Computed values

With binary-encounter-Bethe (BEB) theory on G0W0 levels//ωB97X-D3(BJ), we obtain for gaseous Ti(MeCp)F3 (name: trifluoro(methylcyclopentadienyl)titanium) (remark: not checked against measurements) a total electron-impact ionization cross section at 70 eV of 19.9 Å², a total electron-impact ionization cross section at 100 eV of 20.2 Å², a total electron-impact ionization cross section at 200 eV of 17.0 Å², a total electron-impact ionization cross section at 500 eV of 10.5 Å² and a total electron-impact ionization cross section at 1000 eV of 6.51 Å².

Calculations on gaseous GeMe(OH)2 (name: dihydroxo(methyl)germanium) with binary-encounter-Bethe (BEB) theory on G0W0 levels//ωB97X-D3(BJ) (remark: not checked against measurements) yield a total electron-impact ionization cross section at 70 eV of 10.6 Å², a total electron-impact ionization cross section at 100 eV of 10.4 Å², a total electron-impact ionization cross section at 200 eV of 8.44 Å², a total electron-impact ionization cross section at 500 eV of 5.03 Å² and a total electron-impact ionization cross section at 1000 eV of 3.06 Å².

With binary-encounter-Bethe (BEB) theory on Hartree-Fock orbitals with an ωB97M-V threshold, we obtain for gaseous BMe2(Me-amd) (name: (N,N'-dimethylacetamidinato)dimethylborane) (remark: not checked against measurements) a total electron-impact ionization cross section at 70 eV of 21.8 Å², a total electron-impact ionization cross section at 100 eV of 21.3 Å², a total electron-impact ionization cross section at 200 eV of 17.0 Å², a total electron-impact ionization cross section at 500 eV of 9.97 Å² and a total electron-impact ionization cross section at 1000 eV of 6.04 Å².

With binary-encounter-Bethe (BEB) theory on G0W0 levels//ωB97X-D3(BJ), we obtain for gaseous SiFCl2 (name: dichlorofluorosilyl radical) (remark: not checked against measurements) a total electron-impact ionization cross section at 70 eV of 10.2 Å², a total electron-impact ionization cross section at 100 eV of 9.94 Å², a total electron-impact ionization cross section at 200 eV of 7.93 Å², a total electron-impact ionization cross section at 500 eV of 4.67 Å² and a total electron-impact ionization cross section at 1000 eV of 2.84 Å².

Calculations on gaseous Si(NH2)4 (name: tetraaminosilane) with binary-encounter-Bethe (BEB) theory on G0W0 levels//ωB97X-D3(BJ) (remark: not checked against measurements) yield a total electron-impact ionization cross section at 70 eV of 14.5 Å², a total electron-impact ionization cross section at 100 eV of 14.2 Å², a total electron-impact ionization cross section at 200 eV of 11.3 Å², a total electron-impact ionization cross section at 500 eV of 6.66 Å² and a total electron-impact ionization cross section at 1000 eV of 4.04 Å².

Calculations on gaseous Si(OMe)3(dmp) (name: (3-dimethylaminopropyl)trimethoxysilane) with binary-encounter-Bethe (BEB) theory on Hartree-Fock orbitals with an ωB97M-V threshold (remark: not checked against measurements) yield a total electron-impact ionization cross section at 70 eV of 30.4 Å², a total electron-impact ionization cross section at 100 eV of 30.1 Å², a total electron-impact ionization cross section at 200 eV of 24.5 Å², a total electron-impact ionization cross section at 500 eV of 14.6 Å² and a total electron-impact ionization cross section at 1000 eV of 8.92 Å².

Calculations on gaseous Nb(OEt)5 (name: pentaethoxoniobium) with binary-encounter-Bethe (BEB) theory on G0W0 levels//ωB97X-D3(BJ) (remark: not checked against measurements) yield a total electron-impact ionization cross section at 70 eV of 44.1 Å², a total electron-impact ionization cross section at 100 eV of 43.5 Å², a total electron-impact ionization cross section at 200 eV of 35.2 Å², a total electron-impact ionization cross section at 500 eV of 21.0 Å² and a total electron-impact ionization cross section at 1000 eV of 12.8 Å².

With binary-encounter-Bethe (BEB) theory on G0W0 levels//ωB97X-D3(BJ), we obtain for gaseous IrBr4 (name: iridium tetrabromide) (remark: not checked against measurements; a ground state's spin is unsure) a total electron-impact ionization cross section at 70 eV of 23.2 Å², a total electron-impact ionization cross section at 100 eV of 21.9 Å², a total electron-impact ionization cross section at 200 eV of 16.6 Å², a total electron-impact ionization cross section at 500 eV of 9.42 Å² and a total electron-impact ionization cross section at 1000 eV of 5.63 Å².

With binary-encounter-Bethe (BEB) theory on G0W0 levels//ωB97X-D3(BJ), we obtain for gaseous PdH(acac) (name: (acetylacetonato)hydridopalladium) (remark: not checked against measurements) a total electron-impact ionization cross section at 70 eV of 22.8 Å², a total electron-impact ionization cross section at 100 eV of 22.6 Å², a total electron-impact ionization cross section at 200 eV of 18.5 Å², a total electron-impact ionization cross section at 500 eV of 11.2 Å² and a total electron-impact ionization cross section at 1000 eV of 6.86 Å².

With binary-encounter-Bethe (BEB) theory on G0W0 levels//ωB97X-D3(BJ), we obtain for gaseous WCl4(OH) (name: tetrachloro(hydroxo)tungsten) (remark: not checked against measurements) a total electron-impact ionization cross section at 70 eV of 20.4 Å², a total electron-impact ionization cross section at 100 eV of 19.7 Å², a total electron-impact ionization cross section at 200 eV of 15.4 Å², a total electron-impact ionization cross section at 500 eV of 8.97 Å² and a total electron-impact ionization cross section at 1000 eV of 5.41 Å².

With binary-encounter-Bethe (BEB) theory on G0W0 levels//ωB97X-D3(BJ), we obtain for gaseous YOF (name: fluorooxoyttrium) (remark: not checked against measurements) a total electron-impact ionization cross section at 70 eV of 8.44 Å², a total electron-impact ionization cross section at 100 eV of 8.47 Å², a total electron-impact ionization cross section at 200 eV of 7.11 Å², a total electron-impact ionization cross section at 500 eV of 4.39 Å² and a total electron-impact ionization cross section at 1000 eV of 2.71 Å².

Calculations on gaseous MoI2 (name: molybdenum diiodide) with binary-encounter-Bethe (BEB) theory on G0W0 levels//ωB97X-D3(BJ) (remark: not checked against measurements) yield a total electron-impact ionization cross section at 70 eV of 17.0 Å², a total electron-impact ionization cross section at 100 eV of 15.6 Å², a total electron-impact ionization cross section at 200 eV of 11.5 Å², a total electron-impact ionization cross section at 500 eV of 6.42 Å² and a total electron-impact ionization cross section at 1000 eV of 3.81 Å².

Calculations on gaseous CoCp(NH3) (name: ammine(cyclopentadienyl)cobalt) with binary-encounter-Bethe (BEB) theory on Hartree-Fock orbitals with an ωB97M-V threshold (remark: not checked against measurements) yield a total electron-impact ionization cross section at 70 eV of 18.3 Å², a total electron-impact ionization cross section at 100 eV of 18.2 Å², a total electron-impact ionization cross section at 200 eV of 15.2 Å², a total electron-impact ionization cross section at 500 eV of 9.38 Å² and a total electron-impact ionization cross section at 1000 eV of 5.84 Å².

Calculations on gaseous BiMe3 (name: trimethylbismuth) with binary-encounter-Bethe (BEB) theory on G0W0 levels//ωB97X-D3(BJ) (remark: not checked against measurements) yield a total electron-impact ionization cross section at 70 eV of 15.3 Å², a total electron-impact ionization cross section at 100 eV of 14.4 Å², a total electron-impact ionization cross section at 200 eV of 10.9 Å², a total electron-impact ionization cross section at 500 eV of 6.13 Å² and a total electron-impact ionization cross section at 1000 eV of 3.65 Å².

With binary-encounter-Bethe (BEB) theory on G0W0 levels//ωB97X-D3(BJ), we obtain for gaseous MoCl(CO)4 (name: tetracarbonylchloromolybdenum) (remark: not checked against measurements) a total electron-impact ionization cross section at 70 eV of 20.7 Å², a total electron-impact ionization cross section at 100 eV of 20.6 Å², a total electron-impact ionization cross section at 200 eV of 17.0 Å², a total electron-impact ionization cross section at 500 eV of 10.3 Å² and a total electron-impact ionization cross section at 1000 eV of 6.35 Å².

Calculations on gaseous AlMe2(hmds) (name: (bis(trimethylsilyl)amido)dimethylaluminium) with binary-encounter-Bethe (BEB) theory on G0W0 levels//ωB97X-D3(BJ) (remark: not checked against measurements) yield a total electron-impact ionization cross section at 70 eV of 38.1 Å², a total electron-impact ionization cross section at 100 eV of 36.4 Å², a total electron-impact ionization cross section at 200 eV of 28.1 Å², a total electron-impact ionization cross section at 500 eV of 16.1 Å² and a total electron-impact ionization cross section at 1000 eV of 9.63 Å².

With binary-encounter-Bethe (BEB) theory on G0W0 levels//ωB97X-D3(BJ), we obtain for gaseous SiMe3(OiPr) (name: isopropoxytrimethylsilane) (remark: not checked against measurements) a total electron-impact ionization cross section at 70 eV of 23.3 Å², a total electron-impact ionization cross section at 100 eV of 22.6 Å², a total electron-impact ionization cross section at 200 eV of 17.8 Å², a total electron-impact ionization cross section at 500 eV of 10.4 Å² and a total electron-impact ionization cross section at 1000 eV of 6.28 Å².

Calculations on gaseous Hf(SiCl3)(NMe2)3 (name: tris(dimethylamido)(trichlorosilyl)hafnium) with binary-encounter-Bethe (BEB) theory on Hartree-Fock orbitals with an ωB97M-V threshold (remark: not checked against measurements) yield a total electron-impact ionization cross section at 70 eV of 38.8 Å², a total electron-impact ionization cross section at 100 eV of 37.7 Å², a total electron-impact ionization cross section at 200 eV of 29.8 Å², a total electron-impact ionization cross section at 500 eV of 17.4 Å² and a total electron-impact ionization cross section at 1000 eV of 10.5 Å².

With binary-encounter-Bethe (BEB) theory on G0W0 levels//ωB97X-D3(BJ), we obtain for gaseous SiCl3(NH3) (name: amminetrichlorosilicon) (remark: not checked against measurements) a total electron-impact ionization cross section at 70 eV of 17.3 Å², a total electron-impact ionization cross section at 100 eV of 16.4 Å², a total electron-impact ionization cross section at 200 eV of 12.5 Å², a total electron-impact ionization cross section at 500 eV of 7.13 Å² and a total electron-impact ionization cross section at 1000 eV of 4.26 Å².

With binary-encounter-Bethe (BEB) theory on G0W0 levels//ωB97X-D3(BJ), we obtain for gaseous TiCl2(OEt) (name: dichloro(ethoxo)titanium) (remark: not checked against measurements) a total electron-impact ionization cross section at 70 eV of 17.7 Å², a total electron-impact ionization cross section at 100 eV of 17.3 Å², a total electron-impact ionization cross section at 200 eV of 13.9 Å², a total electron-impact ionization cross section at 500 eV of 8.18 Å² and a total electron-impact ionization cross section at 1000 eV of 4.97 Å².

With binary-encounter-Bethe (BEB) theory on G0W0 levels//ωB97X-D3(BJ), we obtain for gaseous In(O)H (name: hydridooxoindium) (remark: not checked against measurements) a total electron-impact ionization cross section at 70 eV of 6.97 Å², a total electron-impact ionization cross section at 100 eV of 6.95 Å², a total electron-impact ionization cross section at 200 eV of 5.87 Å², a total electron-impact ionization cross section at 500 eV of 3.68 Å² and a total electron-impact ionization cross section at 1000 eV of 2.31 Å².

With binary-encounter-Bethe (BEB) theory on G0W0 levels//ωB97X-D3(BJ), we obtain for gaseous SiMe2(NCO) (name: (isocyanato)dimethylsilicon) (remark: not checked against measurements) a total electron-impact ionization cross section at 70 eV of 14.2 Å², a total electron-impact ionization cross section at 100 eV of 13.9 Å², a total electron-impact ionization cross section at 200 eV of 11.1 Å², a total electron-impact ionization cross section at 500 eV of 6.52 Å² and a total electron-impact ionization cross section at 1000 eV of 3.96 Å².

With binary-encounter-Bethe (BEB) theory on Hartree-Fock orbitals with an ωB97M-V threshold, we obtain for gaseous AlMe2(NC4H8) (name: dimethyl(pyrrolidino)aluminium) (remark: not checked against measurements) a total electron-impact ionization cross section at 70 eV of 21.1 Å², a total electron-impact ionization cross section at 100 eV of 20.4 Å², a total electron-impact ionization cross section at 200 eV of 16.0 Å², a total electron-impact ionization cross section at 500 eV of 9.32 Å² and a total electron-impact ionization cross section at 1000 eV of 5.62 Å².

With binary-encounter-Bethe (BEB) theory on Hartree-Fock orbitals with an ωB97M-V threshold, we obtain for gaseous ScCp2H (name: bis(cyclopentadienyl)hydridoscandium) (remark: not checked against measurements) a total electron-impact ionization cross section at 70 eV of 25.6 Å², a total electron-impact ionization cross section at 100 eV of 24.7 Å², a total electron-impact ionization cross section at 200 eV of 19.5 Å², a total electron-impact ionization cross section at 500 eV of 11.4 Å² and a total electron-impact ionization cross section at 1000 eV of 6.89 Å².